YPdPb (P-62m, no. 189) / DFT-r2SCAN / states at the Fermi level per eV per atom of its element (Y 4d): 0.39 / states at the Fermi level per eV per atom of its element (Pd 4d): 0.11 / states at the Fermi level per eV per atom of its element (Pb 6s): 0.032 / states at the Fermi level per eV per atom of its element (Pb 6p): 0.23
KB3N2H12 (Cmcm, no. 63) / DFT-r2SCAN / electron density of states mass: 0.84 m_e / effective density of conduction states at 300 K: 1.9e+19 per cm³ / distance to the next conduction band: 0.00 eV / hole mass: 2.0 m_e / hole density of states mass: 2.8 m_e / effective density of valence states at 300 K: 1.2e+20 per cm³
SrZrPd2 (P4/mmm, no. 123) / DFT-r2SCAN / interband ε2 (3 eV): 6.3 / interband ε2 (5 eV): 10
Sr3IrN3 (P63/m) / DFT-r2SCAN / nearest neighbours (Ir–N): 1.89 Å / nearest neighbours (Sr–N): 2.65 Å
Ba2MgSb2 (Cmc2_1, no. 36) / r2SCAN+rVV10 / distance to the next valence band: 0.08 eV
LaPdAu3 (P2_1/m, no. 11) / DFT-r2SCAN / calculated band gap with spin-orbit coupling: 0.00 eV
Hf3CrPt12 (P4/mmm) / DFT-r2SCAN / formation energy: -0.94 eV/atom
CsCd2MnBr8 (P-1) / r2SCAN+U+rVV10 / net magnetic moment: 0.00 μB/atom
Sc6As2P3Te (C2/m, no. 12) / DFT-r2SCAN / absorption of a small sphere in water (400 to 700 nm): 12 μm²/μm³ / absorption of a small sphere in water (700 to 1350 nm): 4.6 μm²/μm³
Ti3Fe4Al (P4/mmm, no. 123) / DFT-r2SCAN / mean Bader basin volume (Ti): 9.2 Å³ / mean Bader basin volume (Fe): 16.2 Å³ / mean Bader basin volume (Al): 6.3 Å³
MnRh6SiAs3 (P-6m2, no. 187) / DFT-r2SCAN / net magnetic moment: 0.43 μB/atom
Li3Co3(PO4)4 (P1) / r2SCAN+U / mean electron effective mass: 19.00 m_e
Cd4Te3Se (Pmm2) / r2SCAN+rVV10 / elastic constant (C11): 67.9 GPa / elastic constant (C12): 27.6 GPa / elastic constant (C13): 39.5 GPa / elastic constant (C22): 68.3 GPa / elastic constant (C23): 39.6 GPa / elastic constant (C33): 55.0 GPa
UBi (Pm-3m, no. 221) / r2SCAN+rVV10 / shear modulus: 28.5 GPa / Young's modulus: 75.8 GPa / Poisson ratio: 0.33 / density: 13.2 g/cm³ / hydrostatic bulk modulus: 75.1 GPa / universal anisotropy index: 0.03; vs observed: UBi (sodium chloride structure, Fm-3m): density = 11.52 g/cm³
Mn2RhIr (I4/mmm) / DFT-r2SCAN / nearest neighbours (Mn–Ir): 2.64 Å / nearest neighbours (Mn–Rh): 2.64 Å
Ac4AgO7 (C2/m, no. 12) / DFT-r2SCAN / states at the Fermi level: 0.052 per eV per atom
BaSrAg5Al5 (Amm2, no. 38) / DFT-r2SCAN / plasma frequency: 3.02 eV / rms Fermi velocity: 4.68 ×10⁵ m/s / resistivity times mean free path: 27.0 ×10⁻¹⁶ Ω m² / lowest plasma frequency: 2.93 eV / highest plasma frequency: 3.15 eV / resistivity times mean free path along best axis: 25.6 ×10⁻¹⁶ Ω m²
Ti2VIr (P4/mmm, no. 123) / DFT-r2SCAN / calculated band gap with spin-orbit coupling: 0.00 eV
NbPdP (Pnma, no. 62) / DFT-r2SCAN / reflectance (450 nm): 45 % / reflectance (550 nm): 49 % / reflectance (633 nm): 50 % / reflectance (650 nm): 50 %
Ti4NbMn5 (P4/mmm, no. 123) / DFT-r2SCAN / reflectance (450 nm): 54 % / reflectance (550 nm): 51 % / reflectance (633 nm): 50 % / reflectance (650 nm): 50 %
K3NbTe2S2 (Fmm2, no. 42) / r2SCAN+rVV10 / calculated least direct gap: 1.60 eV / calculated band gap with spin-orbit coupling: 1.53 eV
wurtzite-derived Zn3WN4 / DFT-r2SCAN / mean electron effective mass: 1.20 m_e
Y6GeAs2Se3 (C2/m, no. 12) / DFT-r2SCAN / unscreened plasma energy of free electrons: 4.17 eV / least unscreened plasma energy over polarisations: 4.00 eV / lowest plasmon: 16.42 eV / sunlight absorbed by an opaque piece: 62 % / daylight through a 10 nm film: 55 % / width of hyperbolic range: 0.00 eV
C3H10Br3HgN (P2_1/c, no. 14) / r2SCAN+rVV10 / field gradient Vzz (N): -1.48 ×10²¹ V/m² / field gradient's asymmetry (N): 0.17 / quadrupole coupling size (N): 0.732 MHz / highest NQR line (N): 0.579 MHz